G0W0+BSE predicts that GaAl4N5 (Immm) has a refractive index at 589 nm including excitonic effects of 2.329.
HSE06+BSE gives MgAl2SeS3 (Cm) a refractive index at 589 nm including excitonic effects of 2.309.
HSE06+BSE predicts that zinc silicate (Zn2SiO4) (I-42m) (+1% uniaxial strain along [001]) has a refractive index at 589 nm including excitonic effects of 1.822. Experimentally, unstrained Zn2SiO4 (willemite, R-3) has a refractive index of 1.691 (at 589 nm).
HSE06+BSE predicts that CaGe2O5 (P-1) (-2% biaxial strain in the (100) plane) has a refractive index at 589 nm including excitonic effects of 1.894.
G0W0+BSE predicts that YAuS2 (R-3m) has a refractive index at 589 nm including excitonic effects of 2.718.
HSE06+BSE gives bismuth arsenate (BiAsO4) (I4_1/a) (-1.5% biaxial strain in the (110) plane, other dimensions held) a refractive index at 589 nm including excitonic effects of 2.421. In the lab, unstrained BiAsO4 (β, I41/a) shows a refractive index of 2.2 (at 589 nm, only one index listed).
HSE06+BSE gives zinc-blende magnesium selenide (at 1.5 GPa) a refractive index at 589 nm including excitonic effects of 2.436. In the lab, MgSe (phase not stated) at ambient pressure shows a refractive index of 2.42 (at 589 nm).
G0W0+BSE gives LaPbSbO6 (P312) (at 20 GPa) a refractive index at 589 nm including excitonic effects of 1.983.
HSE06+BSE predicts that Fr2BaSrF6 (Fm-3m) has a refractive index at 589 nm including excitonic effects of 1.570.
HSE06+BSE gives BaCa3S4 (Cmmm) (+3% shear strain between [001] and [100]) a refractive index at 589 nm including excitonic effects of 2.421.
HSE06+BSE predicts that CsPN2 (Fd-3m) has a refractive index at 589 nm including excitonic effects of 2.265.
HSE06+BSE gives BeZnS2 (Pmn2_1) a refractive index at 589 nm including excitonic effects of 2.453.
HSE06+BSE gives AlGaSb2O8 (P2) a refractive index at 589 nm including excitonic effects of 2.034.
G0W0+BSE predicts that alpha-Si3N4 (P31c) has a refractive index at 589 nm including excitonic effects of 2.064. Measurements on Si3N4 (P31c) find a refractive index of 2.1 (α, single crystal).
HSE06+BSE gives YTi2TaO8 (I-4m2) a refractive index at 589 nm including excitonic effects of 2.311.
HSE06+BSE predicts that YAgO2 (P6_3/mmc) has a refractive index at 589 nm including excitonic effects of 2.383.
G0W0+BSE gives ZrSnO4 (Cmmm) (at 4 GPa) a refractive index at 589 nm including excitonic effects of 2.072.
HSE06+BSE predicts that AlBN2 (R3m) (+2% biaxial strain in the (0001) plane) has a refractive index at 589 nm including excitonic effects of 2.296.
HSE06+BSE predicts that Zn4Si3GeN8 (P1) (at 6 GPa) has a refractive index at 589 nm including excitonic effects of 2.317.
HSE06+BSE predicts that boron nitride (BN) (F-43m) (-2.4% uniaxial strain along [001]) has a refractive index at 589 nm including excitonic effects of 2.250. In the lab, unstrained BN (cubic (zincblende), F-43m) shows a refractive index of 2.117 (at 589 nm, 300 K).
HSE06+BSE gives delafossite cuprous aluminate (R-3m) a refractive index at 589 nm including excitonic effects of 2.463.
HSE06+BSE gives B1 aluminum nitride (-1.5% biaxial strain in the (111) plane) a refractive index at 589 nm including excitonic effects of 2.354. Measurements on unstrained AlN (wurtzite, P63mc) find a refractive index of 2.15 (300 K, infrared).
G0W0+BSE predicts that GaAl3N4 (R3m) (at 8 GPa) has a refractive index at 589 nm including excitonic effects of 2.208.
HSE06+BSE gives wurtzite-stannite copper zinc silicon sulfide (at 10 GPa) a refractive index at 589 nm including excitonic effects of 2.751.
HSE06+BSE gives Mg2BiSbO6 (R-3) a refractive index at 589 nm including excitonic effects of 2.212.
HSE06+BSE predicts that BaGaAlSe4 (P4/nbm) (-0.75% biaxial strain in the (001) plane) has a refractive index at 589 nm including excitonic effects of 2.612.
HSE06+BSE predicts that Ca2MgO3 (Immm) (at 1.5 GPa) has a refractive index at 589 nm including excitonic effects of 1.965.
G0W0+BSE gives SrTe (P63/mmc) (-2.4% uniaxial strain along [11-20]) a refractive index at 589 nm including excitonic effects of 2.567. Experiment gives unstrained SrTe (Fm-3m) a refractive index of 2.408 (at 589 nm).
HSE06+BSE predicts that CdBe3S3Se (Pmm2) (-3% uniaxial strain along [100]) has a refractive index at 589 nm including excitonic effects of 2.528.
HSE06+BSE gives BeS (P42/mnm) a refractive index at 589 nm including excitonic effects of 2.416.
HSE06+BSE predicts that sinoite (disilicon dinitride oxide) has a refractive index at 589 nm including excitonic effects of 1.873. Measurements on it find a refractive index of 1.74 (sinoite, at 589 nm, least principal value).
HSE06+BSE gives LaBiAl2O6 (R3) (+3% biaxial strain in the (0001) plane) a refractive index at 589 nm including excitonic effects of 2.383.